Calculated properties

r²SCAN gives LaCuMnSe3 (P21/m) a rms displacement at 298 K (La, a) of 0.100 Å, a rms displacement at 298 K (La, b) of 0.079 Å, a rms displacement at 298 K (La, c) of 0.096 Å, a rms displacement at 298 K (Cu, a) of 0.133 Å, a rms displacement at 298 K (Cu, b) of 0.119 Å and a rms displacement at 298 K (Cu, c) of 0.108 Å.
r2SCAN+rVV10 gives CdSnSbAs (I2₁2₁2₁) a rms displacement at 298 K (Cd, a) of 0.148 Å, a rms displacement at 298 K (Cd, b) of 0.147 Å, a rms displacement at 298 K (Cd, c) of 0.149 Å, a rms displacement at 298 K (Sn, a) of 0.119 Å, a rms displacement at 298 K (Sn, b) of 0.118 Å and a rms displacement at 298 K (Sn, c) of 0.113 Å.
r2SCAN+rVV10 gives WMoTe2S2 (P-6m2) a rms displacement at 298 K (W, c) of 0.069 Å, a rms displacement at 298 K (W, perpendicular to c) of 0.065 Å, a rms displacement at 298 K (Mo, c) of 0.063 Å, a rms displacement at 298 K (Mo, perpendicular to c) of 0.074 Å, a rms displacement at 298 K (Te, c) of 0.074 Å and a rms displacement at 298 K (Te, perpendicular to c) of 0.075 Å.
r²SCAN gives Ca₂PF (Pmmn) a rms displacement at 298 K (F, a) of 0.110 Å, a rms displacement at 298 K (F, b) of 0.092 Å and a rms displacement at 298 K (F, c) of 0.112 Å.
r2SCAN+U gives CoTe₆O₁₃ (P-1) a rms displacement at 298 K (Co, a) of 0.089 Å, a rms displacement at 298 K (Co, b) of 0.083 Å, a rms displacement at 298 K (Co, c) of 0.084 Å, a rms displacement at 298 K (Te, a) of 0.087 Å, a rms displacement at 298 K (Te, b) of 0.087 Å and a rms displacement at 298 K (Te, c) of 0.087 Å.
r2SCAN+rVV10 predicts that Ba4Te3S (Pmmm) has a rms displacement at 298 K (Ba, a) of 0.113 Å, a rms displacement at 298 K (Ba, b) of 0.130 Å, a rms displacement at 298 K (Ba, c) of 0.112 Å, a rms displacement at 298 K (Te, a) of 0.111 Å, a rms displacement at 298 K (Te, b) of 0.109 Å and a rms displacement at 298 K (Te, c) of 0.110 Å.
r2SCAN+rVV10 predicts that MnSnTe2 (R-3m) has a rms displacement at 298 K (Mn, c) of 0.124 Å, a rms displacement at 298 K (Mn, perpendicular to c) of 0.114 Å, a rms displacement at 298 K (Sn, c) of 0.116 Å, a rms displacement at 298 K (Sn, perpendicular to c) of 0.115 Å, a rms displacement at 298 K (Te, c) of 0.105 Å and a rms displacement at 298 K (Te, perpendicular to c) of 0.102 Å.
r²SCAN predicts that Sr₃Ge₂O₇ (I4/mmm) has a rms displacement at 298 K (Sr, c) of 0.064 Å, a rms displacement at 298 K (Sr, perpendicular to c) of 0.071 Å, a rms displacement at 298 K (Ge, c) of 0.054 Å, a rms displacement at 298 K (Ge, perpendicular to c) of 0.052 Å, a rms displacement at 298 K (O, c) of 0.078 Å and a rms displacement at 298 K (O, perpendicular to c) of 0.079 Å.
r2SCAN+U gives La2FeCrO6 (P21/c) a rms displacement at 298 K (La, a) of 0.070 Å, a rms displacement at 298 K (La, b) of 0.073 Å, a rms displacement at 298 K (La, c) of 0.069 Å, a rms displacement at 298 K (Fe, a) of 0.062 Å, a rms displacement at 298 K (Fe, b) of 0.062 Å and a rms displacement at 298 K (Fe, c) of 0.061 Å.
r²SCAN gives YNbRh2Bi2 (Pmn21) a rms displacement at 298 K (Y, a) of 0.072 Å, a rms displacement at 298 K (Y, b) of 0.076 Å, a rms displacement at 298 K (Y, c) of 0.072 Å, a rms displacement at 298 K (Nb, a) of 0.071 Å, a rms displacement at 298 K (Nb, b) of 0.067 Å and a rms displacement at 298 K (Nb, c) of 0.068 Å.
r2SCAN+U predicts that SrMn₃(P₂O₇)₂ (P2₁/c) has a rms displacement at 298 K (Sr, a) of 0.084 Å, a rms displacement at 298 K (Sr, b) of 0.104 Å, a rms displacement at 298 K (Sr, c) of 0.088 Å, a rms displacement at 298 K (Mn, a) of 0.083 Å, a rms displacement at 298 K (Mn, b) of 0.085 Å and a rms displacement at 298 K (Mn, c) of 0.086 Å.
r2SCAN+rVV10 predicts that Cd₃Tl₂Sb₃ (C2/m) has a rms displacement at 298 K (Cd, a) of 0.173 Å, a rms displacement at 298 K (Cd, b) of 0.154 Å, a rms displacement at 298 K (Cd, c) of 0.156 Å, a rms displacement at 298 K (Tl, a) of 0.200 Å, a rms displacement at 298 K (Tl, b) of 0.186 Å and a rms displacement at 298 K (Tl, c) of 0.197 Å.
r²SCAN gives AuRhS₂ (R-3m) a rms displacement at 298 K (Au, c) of 0.070 Å, a rms displacement at 298 K (Au, perpendicular to c) of 0.147 Å, a rms displacement at 298 K (Rh, c) of 0.066 Å, a rms displacement at 298 K (Rh, perpendicular to c) of 0.066 Å, a rms displacement at 298 K (S, c) of 0.069 Å and a rms displacement at 298 K (S, perpendicular to c) of 0.078 Å.
r2SCAN+rVV10 predicts that Ba5SrTe6 (C2/m) has a rms displacement at 298 K (Ba, a) of 0.115 Å, a rms displacement at 298 K (Ba, b) of 0.114 Å, a rms displacement at 298 K (Ba, c) of 0.114 Å, a rms displacement at 298 K (Sr, a) of 0.119 Å, a rms displacement at 298 K (Sr, b) of 0.118 Å and a rms displacement at 298 K (Sr, c) of 0.119 Å.
r²SCAN gives TiIrSi (Pnma) a rms displacement at 298 K (Ti, a) of 0.067 Å, a rms displacement at 298 K (Ti, b) of 0.085 Å, a rms displacement at 298 K (Ti, c) of 0.067 Å, a rms displacement at 298 K (Ir, a) of 0.060 Å, a rms displacement at 298 K (Ir, b) of 0.056 Å and a rms displacement at 298 K (Ir, c) of 0.059 Å.
r2SCAN+rVV10 gives K2Bi8Se13 (C2/m) a rms displacement at 298 K (K, a) of 0.156 Å, a rms displacement at 298 K (K, b) of 0.160 Å, a rms displacement at 298 K (K, c) of 0.147 Å, a rms displacement at 298 K (Bi, a) of 0.125 Å, a rms displacement at 298 K (Bi, b) of 0.111 Å and a rms displacement at 298 K (Bi, c) of 0.123 Å.
r²SCAN predicts that Gd₃InO₆ (Cmc2₁) has a rms displacement at 298 K (O, a) of 0.086 Å, a rms displacement at 298 K (O, b) of 0.082 Å and a rms displacement at 298 K (O, c) of 0.079 Å.
r²SCAN gives BeCdGe₂As₄ (I-4) a rms displacement at 298 K (Be, c) of 0.104 Å, a rms displacement at 298 K (Be, perpendicular to c) of 0.106 Å, a rms displacement at 298 K (Cd, c) of 0.111 Å, a rms displacement at 298 K (Cd, perpendicular to c) of 0.108 Å, a rms displacement at 298 K (Ge, c) of 0.085 Å and a rms displacement at 298 K (Ge, perpendicular to c) of 0.089 Å.
r²SCAN predicts that CsAs3O8 (C2/c) has a rms displacement at 298 K (O, a) of 0.097 Å, a rms displacement at 298 K (O, b) of 0.092 Å and a rms displacement at 298 K (O, c) of 0.090 Å.
r2SCAN+U gives MgFeP₄O₁₂ (C2/c) a rms displacement at 298 K (P, a) of 0.075 Å, a rms displacement at 298 K (P, b) of 0.071 Å, a rms displacement at 298 K (P, c) of 0.078 Å, a rms displacement at 298 K (O, a) of 0.100 Å, a rms displacement at 298 K (O, b) of 0.104 Å and a rms displacement at 298 K (O, c) of 0.101 Å.
r2SCAN+U predicts that Mg₂VO₃ (Immm) has a rms displacement at 298 K (O, a) of 0.064 Å, a rms displacement at 298 K (O, b) of 0.065 Å and a rms displacement at 298 K (O, c) of 0.063 Å.
r2SCAN+U predicts that CoMn₂TiO₆ (R3) has a rms displacement at 298 K (Co, c) of 0.079 Å, a rms displacement at 298 K (Co, perpendicular to c) of 0.068 Å, a rms displacement at 298 K (Mn, c) of 0.067 Å, a rms displacement at 298 K (Mn, perpendicular to c) of 0.065 Å, a rms displacement at 298 K (Ti, c) of 0.067 Å and a rms displacement at 298 K (Ti, perpendicular to c) of 0.063 Å.
r2SCAN+rVV10 gives CH5B9Br5Cs (P4/nmm) a rms displacement at 298 K (H, c) of 0.212 Å, a rms displacement at 298 K (H, perpendicular to c) of 0.228 Å, a rms displacement at 298 K (Br, c) of 0.193 Å and a rms displacement at 298 K (Br, perpendicular to c) of 0.184 Å.
r2SCAN+rVV10 gives Cs2PtO2 (I4/mmm) a rms displacement at 298 K (Cs, c) of 0.140 Å, a rms displacement at 298 K (Cs, perpendicular to c) of 0.148 Å, a rms displacement at 298 K (Pt, c) of 0.129 Å, a rms displacement at 298 K (Pt, perpendicular to c) of 0.130 Å, a rms displacement at 298 K (O, c) of 0.133 Å and a rms displacement at 298 K (O, perpendicular to c) of 0.177 Å.
r2SCAN+rVV10 predicts that Ba₂AgP (R-3m) has a rms displacement at 298 K (Ba, c) of 0.133 Å, a rms displacement at 298 K (Ba, perpendicular to c) of 0.127 Å, a rms displacement at 298 K (Ag, c) of 0.158 Å, a rms displacement at 298 K (Ag, perpendicular to c) of 0.207 Å, a rms displacement at 298 K (P, c) of 0.155 Å and a rms displacement at 298 K (P, perpendicular to c) of 0.119 Å.
r²SCAN gives TiP-type ZrAs a rms displacement at 298 K (Zr, c) of 0.064 Å, a rms displacement at 298 K (Zr, perpendicular to c) of 0.074 Å, a rms displacement at 298 K (As, c) of 0.068 Å and a rms displacement at 298 K (As, perpendicular to c) of 0.068 Å.
r²SCAN predicts that La₃UO₆Cl₃ (P6₃/m) has a rms displacement at 298 K (La, c) of 0.079 Å, a rms displacement at 298 K (La, perpendicular to c) of 0.083 Å, a rms displacement at 298 K (U, c) of 0.056 Å, a rms displacement at 298 K (U, perpendicular to c) of 0.075 Å, a rms displacement at 298 K (O, c) of 0.085 Å and a rms displacement at 298 K (O, perpendicular to c) of 0.094 Å.
r2SCAN+rVV10 predicts that CsAg₂I₃ (Pnma) has a rms displacement at 298 K (I, a) of 0.213 Å, a rms displacement at 298 K (I, b) of 0.186 Å and a rms displacement at 298 K (I, c) of 0.202 Å.
r2SCAN+rVV10 predicts that defect chalcopyrite CdAl₂Te₄ has a rms displacement at 298 K (Cd, c) of 0.141 Å, a rms displacement at 298 K (Cd, perpendicular to c) of 0.132 Å, a rms displacement at 298 K (Al, c) of 0.112 Å, a rms displacement at 298 K (Al, perpendicular to c) of 0.118 Å, a rms displacement at 298 K (Te, c) of 0.115 Å and a rms displacement at 298 K (Te, perpendicular to c) of 0.116 Å.
r2SCAN+U predicts that Cu₃MgFe₂O₈ (R-3m) has a rms displacement at 298 K (Cu, c) of 0.066 Å, a rms displacement at 298 K (Cu, perpendicular to c) of 0.065 Å, a rms displacement at 298 K (Mg, c) of 0.066 Å, a rms displacement at 298 K (Mg, perpendicular to c) of 0.075 Å, a rms displacement at 298 K (Fe, c) of 0.067 Å and a rms displacement at 298 K (Fe, perpendicular to c) of 0.068 Å.
r2SCAN+rVV10 gives AsSBr (P21/c) a rms displacement at 298 K (As, a) of 0.143 Å, a rms displacement at 298 K (As, b) of 0.145 Å, a rms displacement at 298 K (As, c) of 0.125 Å, a rms displacement at 298 K (S, a) of 0.138 Å, a rms displacement at 298 K (S, b) of 0.161 Å and a rms displacement at 298 K (S, c) of 0.140 Å.
r2SCAN+rVV10 gives UO₂(O₂)·4H₂O (C2/c) a rms displacement at 298 K (H, a) of 0.170 Å, a rms displacement at 298 K (H, b) of 0.213 Å and a rms displacement at 298 K (H, c) of 0.182 Å.